MS0 gives MgAg₂SiS₂Se₂ (C2) an electron effective mass m* of 0.21 m0.
HSE06+D3(BJ) gives CaMn2O8 (P-3m1) an electron effective mass m* of 1.68 m0.